First-principles data

[HSE12s] IrSrGe2 [#166], +1.5% isotropic strain within the (0001) plane: lowest optical phonon at the zone centre (negative if imaginary) = 33.08 cm⁻¹
[SevenNet-l3i5 (machine-learned potential)] Mg2PbSnSeTe3 [#6]: formation energy = -0.60 eV/atom